Simulation summary

PBEsol run on MgLa₃AlS₇ [No. 173], P substitutional on S (P(S)) (site 3 of 3), 1 out of 14 finished: substitution energy = 2.91 eV
HISS+SOC run on Sr₂ZnPBi (010) surface [No. 11], d_slab = 8.9 Å (remark: doubtful: it includes the strain energy of another functional's geometry) finished: surface energy σ = 0.78 J/m²
RS-DDH run on ScAgCr₂O₈ [No. 119], neutral vacancy on the O sublattice (V(O)) (2-fold site), 36-site supercell (remark: doubtful) finished: calculated max. energy gap near EF = 1.772 eV
BEEF-vdW run on TaMoReSe₆ [No. 8], freestanding sheet, 1 ML finished: electron affinity = 4.45 eV
MACE-MPA-0 (machine-learned potential) run on ordered Hg₀.₅Zn₀.₅Se [No. 156], neutral vacancy on the Se sublattice (V(Se)) (site 6 of 8), relative to the pure elements, supercell of 48 atoms finished: ΔEf = 1.81 eV
PBEsol run on Nb₇B₆S [No. 5], pair arrangement: intermediate finished: DOS within ~0.4 eV of EF = 0.378 states/eV per atom
SevenNet-0+D3(BJ) (machine-learned potential) run on Al₇P₅As₂ [No. 8], neutral vacancy on the Al sublattice (V(Al)) (site 1 of 7), relative to the pure elements, supercell of 42 atoms finished: ΔEf = 3.12 eV
r2SCAN run on Ti4MnCo3 [P4/mmm] finished: calculated VBM–CBM gap = 0.00 eV
HSE06 run on orthorhombic vanadia [No. 59] (remark: doubtful: it relaxed to a cell whose proportions differ from the given one's by over 8%) finished: calculated VBM–CBM gap = 3.73 eV [lab value: band gap = 2.3 eV]
HSE06+D3(BJ) run on NbWSSe3 [Pmn21], sheet, 2 layers (remark: doubtful) finished: vacuum work function = 5.71 eV
HSE12 run on Ta4Ru5Zn [P4/mmm], (110) surface, 4.5 Å film (remark: doubtful) finished: DOS within ~0.2 eV of EF = 0.464 states/eV per atom
SevenNet-0 (machine-learned potential) run on PdCu₅Zn₆ [No. 12], Li substitutional on Zn (Li(Zn)) (next to 6 Cu, 2 Pd and 4 Zn), 1 out of 18 finished: substitution energy = -0.14 eV